DFT results

HSE06 hybrid DFT gives monoclinic MgAg2SnSe4 (C2, monoclinic) a calculated band gap Eg of 1.33 eV.
DFT-LDA predicts that a 2D slab of rhombohedral La2SeF2Cl2 (R-3m, rhombohedral) (2 layers) has a mh* (harmonic average over directions) of 0.591 mₑ.
PET-OMAD-S (machine-learned potential) predicts that monoclinic CaZnAs (C2/m, monoclinic) (remark: without LO-TO splitting) has a highest optical phonon frequency at Γ of 224 cm⁻¹.
PET-MAD-S 1.6 (machine-learned potential) gives neutral helium in an interstitial position (He_i) in cubic Zr6AuGa (Pm-3, cubic) (32-atom cell, from the pure elements) a defect formation energy of 2.41 eV.
HSE06 hybrid DFT gives the (100) facet of orthorhombic Ca2CdSbBi (Cmc21, orthorhombic) (4.7 Å film) an ionization potential (IP) of 4.64 eV.
GGA-PBEsol predicts that cubic Nb4VMo3Cr16 (P-43m, cubic) has a mean atomic volume of 13.0 Å³ per atom.
SCAN+rVV10 predicts that a film, in (110) orientation, of Pd8In (about 12 Å thick ({100} on the underlying cubic axes), with Pt for the outermost Pd) (remark: doubtful) has an electronic density of states near the Fermi level (within about 0.2 eV) of 1.234 states/eV per atom.
optB88-vdW predicts that a neutral Al vacancy (site 3 of 3) in LaY2Al9 (C2/m) (36-atom cell, from the pure elements) (remark: doubtful: it includes the strain energy of another functional's geometry) has a defect formation energy of 1.12 eV.